{"formula": "TaAs", "sg": "Pnma", "xc": "vdW-DF2", "electronic DOS in a window of about ±0.4 eV centered on the Fermi energy [states/eV per atom]": 0.394}
{"formula": "Ta2MoFe", "sg": "Fm-3m", "xc": "r²SCAN+rVV10", "remark": "doubtful", "mean carrier speed at the Fermi energy [10⁵ m/s]": 3.941}
{"formula": "Ca10InHg5", "sg": "Cmme", "case": "far pair", "xc": "LDA (VWN)", "electronic DOS in a window of about ±0.4 eV centered on the Fermi energy [states/eV per atom]": 0.949}
{"formula": "GdOs2Si2", "sg": "I4/mmm", "case": "(100) surface, 8.3 Å film", "xc": "PET-OMat-S (machine-learned potential)", "surface energy γ [J m-2]": 2.91}
{"formula": "NbSi2C3", "sg": "Imm2", "case": "(010) surface, 9.7 Å film", "xc": "HSE06", "electron work function [eV]": 5.55}
{"formula": "Ni2ZrGe2", "sg": "I4/mmm", "case": "(100) facet, 5.7 Å slab", "xc": "PBEsol", "electron work function [eV]": 4.50}
{"formula": "Y2ScN3", "sg": "Cmc2_1", "case": "Cd-on-Sc substitution, x_Cd = 16.7%", "xc": "HSE06", "theoretical energy separation between the highest filled and lowest empty states [eV]": 0.000}
{"formula": "Ti4CO3", "sg": "Pm-3m", "xc": "PBEsol", "incompressibility [GPa]": 255}